Simulation summary

* Mo(110) + 3.6 H/nm² (adsorbed on the bare surface), periodic surface cell, 0.84 nm² in area: r²SCAN+rVV10 (remark: from a provisional projection) mean H-Mo ICOHP (added H bonded to 3 Mo) -1.59 eV, mean H-Mo bond order ICOBI (added H bonded to 3 Mo) 0.23